crystal & space group & theory & lowest optical-branch frequency at the BZ center (negative for an imaginary mode) [cm-1] \\
\hline
intermetallic TiCoBi & #216 & LDA & 213.0 \\